Simulation summary

| compound | space group | system | theory | remark | result |
|---|---|---|---|---|---|
| majindeite (Mg2Mo3O8) | - | vacancy on the oxygen sublattice, position 2a, x/a = 0, y/b = 0, z/c = 0.08 | r2SCAN with HSE06 band edges | further charges may be stable | number of unpaired electrons in the +1 charge state 1; number of unpaired electrons in the 0 charge state 0.00 |
| Sn2TeSe6 | C2/m | vacancy on the selenium sublattice, Wyckoff site 4i, x = 0.17, y = 0, z = 0.09 | r2SCAN+rVV10 with HSE06 band edges | further charges may be stable | E(+2/0) - E_VBM 0.29 eV; E_CBM - E(+2/0) 0.30 eV |
| BaSr2Ir | Cm | - | r2SCAN+rVV10 | - | volume per atom 44.2 Å^3/atom |
| Cu2ScO4 | I41/a | neutral vacancy on the oxygen sublattice, O-rich limit | r²SCAN | - | formation energy without structural relaxation 3.06 eV; change in net magnetic moment 0.0 Bohr magnetons |
| (100) Mg2Au3Zn surface | P4/mmm | terminated by a half-occupied layer of Au, with Mg2Zn beneath | r²SCAN | - | WF 4.46 eV |
| MgNb2O6 | Pbcn | interstitial Nb | r2SCAN with HSE06 band edges | - | number of unpaired electrons in the +5 charge state 0.00; number of unpaired electrons in the +4 charge state 1; number of unpaired electrons in the +3 charge state 0.00; number of unpaired electrons in the +2 charge state 1; number of unpaired electrons in the +1 charge state 0.00; number of unpaired electrons in the 0 charge state 1 |
| NdMoO4Br | P-1 | substitutional zirconium on the neodymium site, Wyckoff site 2i, x = 0.1, y = 0.36, z = 0.23 | r2SCAN with HSE06 band edges | further charges may be stable; 4f levels left out | E(+1/0) - E_VBM 1.94 eV; E_CBM - E(+1/0) 1.13 eV |
| (100) Sr2MgMoO6 surface | I4/m | O-terminated, with O beneath, from the bulk band edges | r²SCAN | - | CBM depth below vacuum 3.87 eV |
| ZnO | - | bromine hopping between interstitial positions, wurtzite, q=+1 | r²SCAN | In r2SCAN a form with the displaced host atom further from the guest, or the host further rearranged, lies up to 0.2 eV below the lowest compact form; this method missed its lab check | ΔEm for migration in the (0 0 1) plane 0.54 eV |
| SrMg2Sb2 | P-3m1 | substitutional lithium on the strontium site | HSE06 | - | E(0/-1) - E_VBM 0.04 eV; E_CBM - E(0/-1) 1.47 eV |
| β1-Cu3Al | Fm-3m | dilute Sn solute | r²SCAN | it replaces Al | enthalpy of solution at saturation 0.58 eV; ΔV 7.9 Å³ per solute atom |
| β-Y2Si2O7 | C2/m | neutral vacancy on the yttrium sublattice, Y-rich limit | r²SCAN | - | formation energy without structural relaxation 17.02 eV; change in net magnetic moment 3 Bohr magnetons |
| Mg3TeSe2 | Cc | vacancy on the selenium sublattice, position 4a, x/a = 0.39, y/b = 0.25, z/c = 0.63 | r2SCAN+rVV10 with HSE06 band edges | further charges may be stable | E(+2/0) - E_VBM 1.58 eV; E_CBM - E(+2/0) 1.66 eV; E(0/-1) - E_VBM 3.08 eV; E_CBM - E(0/-1) 0.17 eV |
| (001) La6Sn2Si surface | Amm2 | terminated by 2 La, with 2 Sn beneath and, on the other side, La-terminated, with 2 La beneath | r²SCAN | - | γ_avg 0.79 J/m^2; average isotropic surface stress (positive = tensile) 1.1 N/m |
| half-Heusler HfCoSb | - | vacancy on the antimony sublattice | r2SCAN with HSE06 band edges | - | zero-phonon line (ZPL) for electron capture at q = +1 0.76 eV; E_rel (e⁻ capture at q = +1) 0.09 eV; vertical emission energy for radiative electron capture by the +1 state 0.67 eV; emission FWHM at 300 K for electron capture in charge state +1 0.16 eV |
| YAgZrS4 | Imma | (001) surface, ending in Ag over 2 S, from the bulk band edges | r²SCAN | - | ionisation energy 5.42 eV |
| zinc-blende AlAs | F-43m | substitutional oxygen on the arsenic site complexed with substitutional tellurium on the arsenic site | r²SCAN | - | metastable E(+2/+1) - E_VBM 0.85 eV |
| BeZnSi2As4 | I-4 | O on As's site, in the growth that favours it most | r2SCAN with HSE06 band edges | - | formation energy for EF in the middle of the band gap 3.40 eV |
| CuNb3O8 | P21/c | hydrogen interstitial | r2SCAN with HSE06 band edges | further charges may be stable | number of unpaired electrons in the +1 charge state 0.00; number of unpaired electrons in the 0 charge state 1 |
| 2H-AlN | - | substitutional lithium on the aluminum site complexed with substitutional sulfur on the nitrogen site | HSE06 | - | total spin moment for q = +1 2 Bohr magnetons; total spin moment for q = 0 1 Bohr magnetons; total spin moment for q = -1 0 Bohr magnetons |
| (013) MgAlCrO4 spinel surface | Imma | terminated by a half-occupied layer of Cr, with 2 O beneath, from the bulk band edges | HSE06 | - | ionisation energy 6.77 eV |
| (10-14) ilmenite CdSnO3 surface | R-3 | O-terminated, with 2 O beneath, from the bulk band edges | r²SCAN | - | ionisation energy 7.46 eV |
| CuGa2O(SeO3)3 | Pmna | (001) surface, ending in O over Se | r²SCAN | - | surface formation energy 0.10 J/m^2 |
| CaP4O11 | Cmce | substitutional fluorine on the oxygen site, Wyckoff position 8f (0, 0.13, 0.4), at the chemical potential limit most favorable to the defect | r2SCAN with HSE06 band edges | - | E_f(q = +1, EF = E_VBM) -2.70 eV; E_f(q = 0, EF = E_VBM) 1.94 eV; E_f(q = -1, EF = E_VBM) 5.78 eV |